Task: estimate the r2SCAN meta-GGA result for O vacancy in the vicinity of the a-InGa₃Zn₂O₈/a-Al₂O₃ interface (a-Al₂O₃ side, 1.2 Å from interface 1, local coordination 2 Al + 1 Ga) (remark: one site in one model; one charge is only metastable; includes a wider rearrangement of the stack; not converged with the cell's size; the same calculation in HSE06 missed its lab check).
Answer: thermodynamic transition level ε(+1/0) relative to the valence band maximum of amorphous InGa₃Zn₂O₈ 1.81 eV